First-principles data

[r2SCAN meta-GGA] tetragonal MnCo₂Fe₉ [P4/mmm] (remark: doubtful: it relaxed to a cell whose proportions differ from the given one's by over 8%; without LO-TO splitting): highest Γ-point phonon frequency = 339 1/cm
[DFT-LDA] rhombohedral SrPbCl₆ [R3̄m]: calculated lowest direct band-gap energy E_dir = 0.946 eV
[DFT-LDA] trigonal Li₂Nb₂Se₃S [P3m1] (remark: doubtful: it includes the strain energy of another functional's geometry): formation enthalpy = -1.28 eV atom⁻¹
[HSE06 hybrid DFT] CdBe4S3Te2 [Imm2]: calculated electronic band gap = 1.65 eV
[r2SCAN meta-GGA] hexagonal MoCoGaC [P6₃mc]: volume per atom = 11.8 Å³/atom
[PET-MAD-S 1.6 (machine-learned potential)] rhombohedral GaAl₃BP₅ [R3m]: elastic stiffness c44 = 49.87 GPa, Poisson's ratio (Hill) = 0.247, calculated Vickers hardness (empirical relation) = 8.239 GPa, longitudinal acoustic velocity (polycrystalline average) = 7.608 km/s, polycrystalline shear wave velocity = 4.412 km/s, Debye temperature ΘD from the average sound velocity = 548.8 K
[rSCAN] Nb2Co2GeGa [Pmc21]: DOS within ~0.4 eV of EF = 0.661 states/eV per atom
[r2SCAN meta-GGA] Cu3Au-type CrPt₃: net spin moment = 0.74 μ_B/atom; vs observed: saturation moment per atom = 0.545 μB (Cu3Au type, 0 K, ordered state)
[r2SCAN meta-GGA] ordered As₂S₁.₅Te₁.₅, two-dimensional structure, -1.5% biaxial strain in its plane: calculated lowest direct band-gap energy E_dir = 1.313 eV
[PBEsol+D3(BJ)] chalcopyrite ZnSiAs₂ [I4̄2d], -1.2% biaxial strain in the (110) plane: calculated lowest direct band-gap energy E_dir = 1.108 eV; vs observed: unstrained ZnSiAs2 (chalcopyrite, I-42d): smallest direct gap = 2.13 eV (298 K)
[BLYP] tetragonal CsLiOsO₄ [I4̄]: Hill shear modulus = 6.89 GPa, Young's modulus (Voigt–Reuss–Hill average) = 17.89 GPa, elastic stiffness c11 = 29.76 GPa, elastic stiffness c12 = 1.46 GPa, elastic stiffness c13 = 10.73 GPa
[r2SCAN meta-GGA] moganite (SiO₂) [C2/c], -3% uniaxial strain along [100] (remark: doubtful): hole effective mass (harmonic mean over directions) = 3.252 mₑ
[MS1] IrBiSe [P213], +1.6% uniaxial strain along [111], other dimensions held: calculated electronic band gap = 0.61 eV
[r2SCAN+D3(BJ)] triclinic C₁₈H₄F₄N₄S₄ [P1̄]: hole effective mass (harmonic mean over directions) = 2.936 mₑ
[HSE06 hybrid DFT] HfOSe [P4/nmm], -2.25% biaxial strain in the (110) plane: cell parameter a = 3.599 Å, c = 6.490 Å, density ρ = 10.81 g/cm^3, mean NN distance = 2.368 Å, minimum distance from Se to its nearest neighbors = 2.772 Å, maximum distance from Se to its first-shell neighbors = 3.083 Å
[HSE06 hybrid DFT] ScAl2N3 [Amm2]: cell parameter a = 4.298 Å, lattice parameter b = 3.408 Å, c = 18.01 Å, density ρ = 3.549 g/cm^3, mean NN distance = 1.956 Å